r²SCAN gives a neutral Al-on-P antisite (Al_P) in SrAl2P2 in P63/mmc (40-atom cell, from the pure elements) a formation energy of 3.7 eV.
r²SCAN gives SrPtAl2 in R-3m a unit-cell edge length a of 4.324 Å, a c lattice constant of 17.07 Å, a density of 6.069 g/cm³, a mean nearest-neighbor separation of 2.746 Å and a minimum nearest-neighbour distance of 2.546 Å.